Computed values

1. AlGaN (Al fraction 0.9375)/AlGaN (Al fraction 0.75) interface grown on GaN(0001): HSE06 + SOC (remark: this method failed a lab check: barrier for holes) valence-band edge of Al0.9375Ga0.0625N above that of Al0.75Ga0.25N -0.063 eV
2. largely disordered LaRe on amorphous ZrO2 with 7 O/nm² between them: DFT (r2SCAN) (remark: a learned potential made the glass) electrode work function (WF) after interface cleavage 2.830 eV
3. I4/mmm NbPd3(112) on Pm-3m ScPt3(111): r2SCAN+rVV10 ideal work of separation 4.49 J m⁻², minimum interfacial distance 2.68 angstrom, contact potential -0.03 eV
4. Ni3Sn4/3C-SiC(110) stack: r2SCAN with HSE06 band edges (remark: this method failed its lab check) n-type Schottky barrier height 0.75 eV, p-type Schottky barrier height 1.47 eV
5. monolayer SnSe2 on Ti(0001): r2SCAN+rVV10 with HSE06 band edges (remark: the sheet didn't stay whole; this method failed a lab check: a barrier's change between two contacts, against spectra) n-type Schottky barrier height 0.729 eV, p-type Schottky barrier height 0.706 eV
6. CdMgSe (Cd fraction 0.4375)/InAlAs (In fraction 0.4375) interface grown on InP(110): HSE06 + SOC (remark: this method failed a lab check: barrier for electrons) conduction-band edge of In0.4375Al0.5625As above that of Cd0.4375Mg0.5625Se 0.136 eV
7. F-43m CdS(100) on I-42d CdSnP2(100), fit 2: r2SCAN+rVV10 with dielectric-dependent hybrid r2SCAN band edges (remark: not checked against measurements) valence-band edge of CdS above that of CdSnP2 -0.95 eV, conduction-band edge of CdS above that of CdSnP2 0.37 eV
8. tetragonal ZnGeP2(100)/tetragonal ZnSiAs2(100) heterojunction, coincidence cell 3: r2SCAN+rVV10 with dielectric-dependent hybrid r2SCAN band edges (remark: not checked against measurements) valence-band edge of ZnGeP2 above that of ZnSiAs2 -0.22 eV, conduction-band edge of ZnGeP2 above that of ZnSiAs2 -0.12 eV